KCuCdS2 [P2/c] | r2SCAN+rVV10 | S 3p orbital occupancy per atom: 5.1 | band center ε_3p − E$_{VBM}$ of occupied S states: -2.41 eV
La5Bi4Te [Immm] | r2SCAN+rVV10 | La 5d orbital occupancy per atom: 2.0 | La 4f orbital occupancy per atom: 0.2 | E$_{F}$-referenced center of mass of the occupied La 4f partial DOS: -1.77 eV | Bi 6s orbital occupancy per atom: 1.6 | E$_{F}$-referenced center of mass of the occupied Bi 6s partial DOS: -10.70 eV | Bi 6p orbital occupancy per atom: 3.7
Zr2Rh5AlB2 [P4/mbm] | DFT-r2SCAN | Zr 4d orbital occupancy per atom: 2.8 | E$_{F}$-referenced center of mass of the occupied Zr 4d partial DOS: -3.48 eV | Rh 4d orbital occupancy per atom: 8.2 | E$_{F}$-referenced center of mass of the occupied Rh 4d partial DOS: -3.69 eV | Al 3p orbital occupancy per atom: 2.2 | E$_{F}$-referenced center of mass of the occupied Al 3p partial DOS: -3.83 eV
Cr$_{2}$ScTe$_{4}$ [C2/m] | r2SCAN+rVV10 | Sc 3d orbital occupancy per atom: 1.8 | E$_{F}$-referenced center of mass of the occupied Sc 3d partial DOS: -2.85 eV | Cr 3d orbital occupancy per atom: 4.9 | E$_{F}$-referenced center of mass of the occupied Cr 3d partial DOS: -2.44 eV | Te 5s orbital occupancy per atom: 1.8 | E$_{F}$-referenced center of mass of the occupied Te 5s partial DOS: -11.67 eV
C$_{9}$H$_{11}$N$_{3}$O$_{4}$ [P2$_{1}$] | r2SCAN+rVV10 | C 2p orbital occupancy per atom: 2.4 | band center ε_2p − E$_{VBM}$ of occupied C states: -5.64 eV | H 1s orbital occupancy per atom: 0.5 | band center ε_1s − E$_{VBM}$ of occupied H states: -7.14 eV | O 2p orbital occupancy per atom: 4.6 | band center ε_2p − E$_{VBM}$ of occupied O states: -3.99 eV
Y5AuGa2 [I4/mcm] | DFT-r2SCAN | Ga 4p orbital occupancy per atom: 2.6 | E$_{F}$-referenced center of mass of the occupied Ga 4p partial DOS: -1.76 eV
Al$_{4}$Pd$_{2}$MgSc [Amm2] | DFT-r2SCAN | Sc 3d orbital occupancy per atom: 1.8 | E$_{F}$-referenced center of mass of the occupied Sc 3d partial DOS: -2.00 eV | Pd 4d orbital occupancy per atom: 9.3 | E$_{F}$-referenced center of mass of the occupied Pd 4d partial DOS: -4.22 eV | Al 3p orbital occupancy per atom: 2.4 | E$_{F}$-referenced center of mass of the occupied Al 3p partial DOS: -3.19 eV
Co$_{2}$CaKCl$_{8}$ [P$\bar{1}$] | r2SCAN+U+rVV10 | K 3p orbital occupancy per atom: 6.0 | band center ε_3p − E$_{VBM}$ of occupied K states: -12.09 eV | Co 3d orbital occupancy per atom: 7.1 | band center ε_3d − E$_{VBM}$ of occupied Co states: -3.49 eV | Cl 3p orbital occupancy per atom: 5.6 | band center ε_3p − E$_{VBM}$ of occupied Cl states: -1.88 eV